r2SCAN+rVV10 with HSE06 band edges gives the Sb2Te3/PdSe2 vdW heterojunction an electron barrier from the lower sheet into the upper of -0.825 eV.
r2SCAN+rVV10 with HSE06 band edges gives ZrSeS on Mo0.25W0.75S2 an electron barrier from the lower sheet into the upper of -0.921 eV.
r2SCAN+rVV10 with HSE06 band edges predicts that MoS2 on PtTe2 has an electron barrier from the lower sheet into the upper of -0.178 eV.
r2SCAN+rVV10 with HSE06 band edges gives ZrS3 on TeO2 an electron barrier from the lower sheet into the upper of -1.68 eV.
r2SCAN+rVV10 with HSE06 band edges predicts that the PtSeTe/PtSSe vdW heterojunction has an electron barrier from the lower sheet into the upper of 0.0803 eV.
r2SCAN+rVV10 with HSE06 band edges predicts that ZrS3 on Bi2Te3 has an electron barrier from the lower sheet into the upper of 0.418 eV.
r2SCAN+rVV10 with HSE06 band edges predicts that the MoTeS/PtTe2 vdW heterojunction (remark: unreliable, as it has next to no gap) has an electron barrier from the lower sheet into the upper of -0.566 eV.
r2SCAN+rVV10 with HSE06 band edges predicts that ZrNBr on HgI2 has an electron barrier from the lower sheet into the upper of -0.511 eV.
r2SCAN+rVV10 with HSE06 band edges predicts that the In2Se3-tet/SiH vdW heterojunction has an electron barrier from the lower sheet into the upper of -1.36 eV.
r2SCAN+rVV10 with HSE06 band edges predicts that ZrSeS on ZrS2 has an electron barrier from the lower sheet into the upper of 0.139 eV.
r2SCAN+rVV10 with HSE06 band edges gives MoSSe on Mo0.25W0.75Se2 an electron barrier from the lower sheet into the upper of -0.0562 eV.
r2SCAN+rVV10 with HSE06 band edges predicts that the WS2/PtTeS vdW heterojunction has an electron barrier from the lower sheet into the upper of 1.42 eV.
r2SCAN+rVV10 with HSE06 band edges gives the ZrS2/Mo0.5W0.5Se2 vdW heterojunction an electron barrier from the lower sheet into the upper of -1.26 eV.
r2SCAN+rVV10 with HSE06 band edges predicts that the MoSeS/MoSTe vdW heterojunction has an electron barrier from the lower sheet into the upper of -0.992 eV.
r2SCAN+rVV10 with HSE06 band edges gives the WSSe/HfSe2 vdW heterojunction an electron barrier from the lower sheet into the upper of 1.40 eV.
r2SCAN+rVV10 with HSE06 band edges predicts that the PtTe2/PdS2 vdW heterojunction has an electron barrier from the lower sheet into the upper of 0.0597 eV.
r2SCAN+rVV10 with HSE06 band edges gives the WSSe/PtTeS vdW heterojunction (remark: unreliable, as it has next to no gap) an electron barrier from the lower sheet into the upper of 1.71 eV.
r2SCAN+rVV10 with HSE06 band edges gives the In2Se3-oct/SnSe2 vdW heterojunction an electron barrier from the lower sheet into the upper of -0.323 eV.
r2SCAN+rVV10 with HSE06 band edges predicts that the HfSSe/Mo0.25W0.75Te2 vdW heterojunction (remark: unreliable, as it has next to no gap) has an electron barrier from the lower sheet into the upper of -1.08 eV.